Simulation summary

GdSiO (No. 12) / r2SCAN meta-GGA / largest on-site spin moment 6.905 μ_B
Sr2CrNbO6 (No. 12), +2% [010] uniaxial strain / BEEF-vdW (remark: not the ground state) / largest on-site spin moment 2.680 μ_B
Cu2NiSiO4 (No. 10), -0.8% [001] uniaxial strain / HSE06 hybrid DFT / largest on-site spin moment 1.710 μ_B / strain energy per atom 0.553 meV atom⁻¹ / σ (uniaxial, tension positive) -2.179 GPa
Mn2CdHgS3Se (No. 6), in the Zn2CdHgS3Se lattice / HSE06 hybrid DFT / largest on-site spin moment 4.460 μ_B
NaGdSe2 (No. 166) / mBEEF / largest on-site spin moment 6.846 μ_B
MgNiO2 (No. 47), -1.5% [001] uniaxial strain / mBJ / largest on-site spin moment 1.720 μ_B
Mn3PtAs (No. 115) / GGA-PBEsol (remark: doubtful) / largest on-site spin moment 3.281 μ_B
IrWO4 (No. 109) / HSE06 hybrid DFT / largest on-site spin moment 0.571 μ_B
LiSmS2 (R-3m), +3.38% shear strain between [0001] and [11-20] / HSE06 hybrid DFT / largest on-site spin moment 4.945 μ_B
CuSiO3 (Pmma) / LDA+U (remark: not the ground state) / largest on-site spin moment 0.697 μ_B
1T-Gd2CCl2 / r2SCAN+D3(BJ) / largest on-site spin moment 6.993 μ_B
Eu3Bi2 (No. 164) / HSE12s / largest on-site spin moment 7.033 μ_B
Ti3VO6 (No. 146) / HSE06 hybrid DFT (remark: doubtful) / largest on-site spin moment 2.384 μ_B
La2InFeO6 (No. 148) / LDA+U (remark: not the ground state) / largest on-site spin moment 4.238 μ_B
KCoO2 (P4/nmm), -1% biaxial strain in the (001) plane / HSE06 hybrid DFT (remark: not the ground state) / largest on-site spin moment 2.930 μ_B / strain energy per atom 1.723 meV atom⁻¹ / half-trace of the in-plane stress tensor (compression negative) -1.932 GPa
MnAlF5 (Immm), +1.6% biaxial strain in the (100) plane / DD-r2SCANH / largest on-site spin moment 4.503 μ_B; vs observed: unstrained MnAlF5 (phase not stated): ordered moment = 4.05 μB (for Mn, 1.2 K)